{"compound": "reaction Mo(C6H6)2* → Mo(cyclo[CCHCHCHCHCH])(C6H6)* + H* on Mo(110) precovered with 11.4 H per nm²", "system": "periodic surface cell of 1.75 square nanometres", "method": "harmonic transition-state theory on RPBE//rev-vdW-DF2", "remark": "the barrier may be too high, as the path starts above the reactants' lowest state; any barrier to entering the layer is left out; may be too fast, as any rise to the separated fragments isn't counted", "log10 of the reactive sticking coefficient at 300 °C, neglecting site blocking by the layer": -9.8}
{"compound": "the reaction NH3* → NH2* + H* on Ru(0001) precovered with 9.8 CH per nm²", "system": "1.02 nm² cell", "method": "harmonic transition-state theory on optB88-vdW//rev-vdW-DF2", "remark": "the same calculation in rev-vdW-DF2 missed its lab check on clean surfaces' barriers; the barrier may be too high, as the path starts above the reactants' lowest state; any barrier to entering the layer is left out", "log10 of the reactive sticking coefficient at 300 °C, neglecting site blocking by the layer": -4.9}